Calculated properties

When a neutral Hf-on-Pt antisite (site 1 of 5) in ScHf3Pt12 (space group P4/mmm) (32-atom cell, from the pure elements) is calculated with r2SCAN meta-GGA, the formation enthalpy is 1.1 eV.

We ran r2SCAN meta-GGA on a neutral Cu-on-Ni antisite in Cu2NiBa (space group R3m) (32-atom simulation cell, with respect to the elemental phases) and found that its formation enthalpy is -0.1 eV.